Task: estimate the PBEsol result for a single Ir adatom at a B step (with a triangular microfacet) of Rh(111) (remark: the adatom is metastable, as it's lower once it enters or rearranges the surface).
Answer: distance to the nearest Rh atom (at the step's foot) 2.49 Å, Bader charge (at the step's foot) -0.15 e and magnitude of its Hirshfeld spin moment (at the step's foot) 0.00 μB